We ran r2SCAN+rVV10 on the reaction Si-O + CH3OH → Si-OCH3 + H-O of one molecule with one Si-O bond in amorphous silicon oxycarbide with 9% C and no H (modelled as Si42C10O64) (at one 1.67 Å bond picked as typical, with the attacked Si bonded to 3 O and 1 C, and the leaving O to 2 Si at an angle of 131° to the bond) (remark: this method missed its lab check on reaction energies; the glass is a bond-switching model) and found that its ΔG_rxn (25 °C, each gas at 1 bar) is 1.16 eV, its ΔG_rxn (400 °C, each gas at 1 bar) is 1.92 eV and its ΔG_rxn (900 °C, each gas at 1 bar) is 2.89 eV.

When the reaction Si-CH3 + HBr → Si-Br + CH4 of one molecule with one Si-CH3 bond in porous OSG (SiCOH) with CH3/Si = 2/3 (Si27C18O45H54 cell) (attack on Si bonded to 3 O and 1 C, cleaving one typical 1.84 Å bond to C that carries 3 H and 1 Si, at 110°, 111° and 111° to that bond) is calculated with r2SCAN+rVV10 (remark: this method missed its lab check on reaction energies; the glass is a bond-switching model), the change in Gibbs free energy for reaction plus byproduct release to the gas at 1 bar per gaseous species and 25 °C is -0.86 eV, the change in Gibbs free energy for reaction plus byproduct release to the gas at 1 bar per gaseous species and 400 °C is -0.81 eV and the change in Gibbs free energy for reaction plus byproduct release to the gas at 1 bar per gaseous species and 900 °C is -0.72 eV.

We ran r2SCAN+rVV10 on the reaction Ti-O + HBr → Ti-Br + H-O of one molecule with one Ti-O bond in TiO2 (amorphous) (attack on Ti bonded to 6 O, cleaving one typical 1.77 Å bond to O that bridges 2 Ti at 155°) (remark: this method missed its lab check on reaction energies; a learned potential made the glass; other bonds change too; the search is unsure in glasses with a metal; the molecule splits at another bond first; the attacked bond doesn't fully break) and found that its ΔG_rxn (25 °C, each gas at 1 bar) is 2.41 eV, its ΔG_rxn (400 °C, each gas at 1 bar) is 3.06 eV and its ΔG_rxn (900 °C, each gas at 1 bar) is 3.90 eV.

We ran r2SCAN+rVV10 on the reaction Si-C + CH3OH → Si-OCH3 + H-C of one molecule with one Si-C bond in amorphous Si40C44H60 (SiC:H, [H] = 42 at.%) (scission of one typical 1.86 Å bond, first shell of attacked Si: 1 H + 3 C, of departing C: 4 Si, Si–C–Si angles involving this bond 95°, 104° and 109°) (remark: this method missed its lab check on reaction energies; the glass is a bond-switching model) and found that its ΔG_rxn (25 °C, each gas at 1 bar) is 1.83 eV, its ΔG_rxn (400 °C, each gas at 1 bar) is 2.59 eV and its ΔG_rxn (900 °C, each gas at 1 bar) is 3.54 eV.